Q: What does DFT (r2SCAN) give for Al5PSb4 (space group No. 82)?
A: The E_form is -0.3 eV atom⁻¹.